Computed values

| Crystal | Symmetry | Case | Theory | Density of states N(E) averaged over approximately E_F ± 0.4 eV [states/eV per atom] |
|---|---|---|---|---|
| monoclinic Ti2Mo4Si5 | C2/c | neutral Mo vacancy (V_Mo) (8-fold site), 44-atom supercell | r²SCAN+SOC | 0.549 |
| Nb2WSiGe5 | C2 | - | AM05 | 0.349 |
| Ca3Zn2Ga9 | C2/m | Ta substituting for Ca (12-fold site), 1 in 6 | DFT-PBEsol | 0.323 |
| monoclinic Ca2GaAl2 | C2/m | Sn on the Ga site (Sn_Ga), 1 out of 6 | DFT-HSE06 | 0.320 |
| monoclinic Ru6Al5P | C2/m | Ga on the Al site (Ga_Al) (site 2 of 3), 1 out of 10 | DFT-HSE06 | 0.429 |
| theta-TaN | P-6m2 | Ba substituting for Ta, 1 in 18 | DFT-r2SCAN | 0.185 |
| Ti2Mo2C3 | R-3m | neutral C vacancy (next to 3 Mo and 3 Ti), 28-atom cell | DFT-PBEsol | 0.410 |
| Hf5Te4 | I4/m | Pt substituting for Hf (12-fold site), 10% Pt | DFT-PBEsol | 0.550 |